First-principles data

Crystal, Symmetry, Case, Functional, Remark, Result
Rb2NiBrCl2I, Amm2, at the lattice parameters of Rb2PdBrCl2I, HSE06, doubtful, m_h* (harmonic average over directions) 1.867 m_e
TlMgBiI6, P312, -, PBEsol, doubtful, m_h* (harmonic average over directions) 0.763 m_e
C7H7IN2O, P-1, -, rVV10, doubtful, m_h* (harmonic average over directions) 2.902 m_e
AgAu3Hg4S4, P-1, under biaxial strain of +3% in the (100) plane, r²SCAN, -, average volume per atom 25.6 Å³ per atom
SbB4P5, R3m, -, PBEsol, -, formation energy -0.23 eV atom⁻¹
NiSiP2, P-4m2, under biaxial strain of +1% in the (001) plane, HSE06, -, average DOS within approximately ±0.2 eV of the Fermi level 0.255 states/eV per atom; average electron speed at the Fermi level 7.654 10⁵ m/s
Sb2Se3, -, sheet, r²SCAN, -, E_vac − E_VBM 5.30 eV
aluminium titanate, Pnnm, under biaxial strain of +2% in the (010) plane, r²SCAN, -, direction-averaged in-plane stress σ_ip (positive for tension) 5.518 GPa
Co2AgCu, Cm, -, PBEsol, -, average volume per atom 12.3 Å³ per atom
n-butane (C4H10), -, external pressure of 4 GPa, HSE06+D3, -, average volume per atom 6.1 Å³ per atom
Al8As3Sb5, R3m, -, PBEsol, -, formation energy -0.20 eV atom⁻¹
CsTlRuBr6, F-43m, -, PBEsol, -, net spin moment 0.22 μ_B/atom
NaTiSe4, P2_1/c, -, HSE06, -, shortest Na nearest-neighbour distance 2.979 Å; longest Na–neighbour distance in the first coordination sphere 3.677 Å
Sr2Pt3Ag4, Fmmm, -, PBEsol, without LO-TO splitting, top zone-centre optical mode 198 1/cm
VRu2MoN4, P3m1, -, PBEsol+DMFT, -, maximum dynamically screened moment of a d shell in the paramagnetic state 0.237 Bohr magnetons; largest instantaneous d-shell magnetic moment 1.653 Bohr magnetons; mass enhancement m*/m 1.198
Ti6In2N, P-3m1, -, PBEsol, -, average volume per atom 15.8 Å³ per atom